CrScB<sub>4</sub> (Cmmm) by GGA-PBE -> formation energy -0.70 eV/atom